First-principles data

1. GaRuHfSc [P4mm]: DFT (r2SCAN) 450 nm reflectance 53 %, 550 nm reflectance 54 %, 633 nm reflectance 56 %, 650 nm reflectance 58 %
2. Ga2RhRu [Fm-3m]: DFT (r2SCAN) 450 nm reflectance 53 %, 550 nm reflectance 43 %, 633 nm reflectance 40 %, 650 nm reflectance 40 %
3. Bi4Sr3 [Cmcm]: r2SCAN+rVV10 450 nm reflectance 48 %, 550 nm reflectance 51 %, 633 nm reflectance 51 %, 650 nm reflectance 50 %
4. Au3AgBa3 [Imm2]: DFT (r2SCAN) 450 nm reflectance 44 %, 550 nm reflectance 49 %, 633 nm reflectance 50 %, 650 nm reflectance 51 %
5. MgPd6Al [P4/mmm]: DFT (r2SCAN) 450 nm reflectance 62 %, 550 nm reflectance 63 %, 633 nm reflectance 61 %, 650 nm reflectance 61 %
6. AuZrHf [P4/mmm]: DFT (r2SCAN) 450 nm reflectance 55 %, 550 nm reflectance 53 %, 633 nm reflectance 54 %, 650 nm reflectance 54 %
7. Rh3Co4 [I4/mmm]: DFT (r2SCAN) 450 nm reflectance 66 %, 550 nm reflectance 68 %, 633 nm reflectance 70 %, 650 nm reflectance 71 %
8. Bi2Ba6NS [Fm-3m]: r2SCAN+rVV10 450 nm reflectance 35 %, 550 nm reflectance 33 %, 633 nm reflectance 32 %, 650 nm reflectance 31 %
9. SnIn3Mg3 [P63/m]: DFT (r2SCAN) 450 nm reflectance 90 %, 550 nm reflectance 90 %, 633 nm reflectance 90 %, 650 nm reflectance 90 %
10. In2Pd8Ti [C2/m]: DFT (r2SCAN) 450 nm reflectance 61 %, 550 nm reflectance 67 %, 633 nm reflectance 68 %, 650 nm reflectance 68 %
11. Cu4Sr3Si4 [Immm]: DFT (r2SCAN) 450 nm reflectance 38 %, 550 nm reflectance 48 %, 633 nm reflectance 49 %, 650 nm reflectance 50 %
12. PtPd2Sb [F-43m]: DFT (r2SCAN) 450 nm reflectance 45 %, 550 nm reflectance 43 %, 633 nm reflectance 60 %, 650 nm reflectance 62 %
13. In4Ag6Sr [P-6]: DFT (r2SCAN) 450 nm reflectance 64 %, 550 nm reflectance 62 %, 633 nm reflectance 76 %, 650 nm reflectance 77 %
14. Pt5Nb4Mg [P4/mmm]: DFT (r2SCAN) 450 nm reflectance 54 %, 550 nm reflectance 62 %, 633 nm reflectance 65 %, 650 nm reflectance 66 %
15. InNbTe2 [P-6m2]: r2SCAN+rVV10 450 nm reflectance 41 %, 550 nm reflectance 39 %, 633 nm reflectance 45 %, 650 nm reflectance 44 %
16. B2 CdPr: DFT (r2SCAN) 450 nm reflectance 48 %, 550 nm reflectance 53 %, 633 nm reflectance 55 %, 650 nm reflectance 55 %
17. Ga3Zn4PtCa2 [P-4m2]: DFT (r2SCAN) 450 nm reflectance 54 %, 550 nm reflectance 65 %, 633 nm reflectance 61 %, 650 nm reflectance 62 %
18. AgY2Te [Cmcm]: r2SCAN+rVV10 450 nm reflectance 26 %, 550 nm reflectance 30 %, 633 nm reflectance 48 %, 650 nm reflectance 50 %
19. ScYCa2 [P4mm]: DFT (r2SCAN) 450 nm reflectance 50 %, 550 nm reflectance 64 %, 633 nm reflectance 67 %, 650 nm reflectance 66 %
20. AuPtBa2 [Amm2]: DFT (r2SCAN) 450 nm reflectance 43 %, 550 nm reflectance 40 %, 633 nm reflectance 42 %, 650 nm reflectance 42 %
21. BaCuP [P63/mmc]: DFT (r2SCAN) 450 nm reflectance 38 %, 550 nm reflectance 40 %, 633 nm reflectance 40 %, 650 nm reflectance 40 %
22. Sc8P3OS4 [R-3m]: DFT (r2SCAN) 450 nm reflectance 25 %, 550 nm reflectance 19 %, 633 nm reflectance 18 %, 650 nm reflectance 23 %
23. GaCo3Hf2 [P63/mmc]: DFT (r2SCAN) 450 nm reflectance 59 %, 550 nm reflectance 56 %, 633 nm reflectance 56 %, 650 nm reflectance 57 %
24. CuPd3La2Ge4 [P-4m2]: DFT (r2SCAN) 450 nm reflectance 41 %, 550 nm reflectance 48 %, 633 nm reflectance 50 %, 650 nm reflectance 51 %
25. SrPdBi2 [Cmcm]: r2SCAN+rVV10 450 nm reflectance 39 %, 550 nm reflectance 46 %, 633 nm reflectance 53 %, 650 nm reflectance 54 %
26. Cu5Mn [Cmmm]: DFT (r2SCAN) 450 nm reflectance 53 %, 550 nm reflectance 52 %, 633 nm reflectance 57 %, 650 nm reflectance 60 %
27. PtPd3Ge [C2/m]: DFT (r2SCAN) 450 nm reflectance 53 %, 550 nm reflectance 57 %, 633 nm reflectance 62 %, 650 nm reflectance 63 %
28. W2V3Nb2 [C2/m]: DFT (r2SCAN) 450 nm reflectance 56 %, 550 nm reflectance 59 %, 633 nm reflectance 60 %, 650 nm reflectance 61 %
29. Sc2Pt2GaAl3 [Cm]: DFT (r2SCAN) 450 nm reflectance 48 %, 550 nm reflectance 54 %, 633 nm reflectance 56 %, 650 nm reflectance 57 %
30. RuSnS [P21/c]: DFT (r2SCAN) 450 nm reflectance 46 %, 550 nm reflectance 44 %, 633 nm reflectance 42 %, 650 nm reflectance 42 %
31. Mn2CeSi2 [I4/mmm]: DFT (r2SCAN) 450 nm reflectance 48 %, 550 nm reflectance 49 %, 633 nm reflectance 49 %, 650 nm reflectance 48 %
32. TaSe4 [P4/mcc]: DFT (r2SCAN) 450 nm reflectance 38 %, 550 nm reflectance 35 %, 633 nm reflectance 36 %, 650 nm reflectance 36 %